Calculated properties

1. As1 Rh2 Sn1 (P2_1/c): r²SCAN+rVV10 bulk modulus K 168 GPa
2. Cd1 Mg2 S3 (Cmc2_1): hybrid DFT (HSE06) calculated energy gap 3.8 eV
3. Cs2 Te1 (Pnma), (001) facet: r²SCAN+rVV10 (remark: about 0.8 eV more on a face of like energy) ionization potential (semilocal DFT) 2.99 eV, electron affinity (semilocal DFT) 0.50 eV
4. Cu1 Ga1 Ge2 P4 (I-42m): HSE06+D3 calculated energy gap 0.8 eV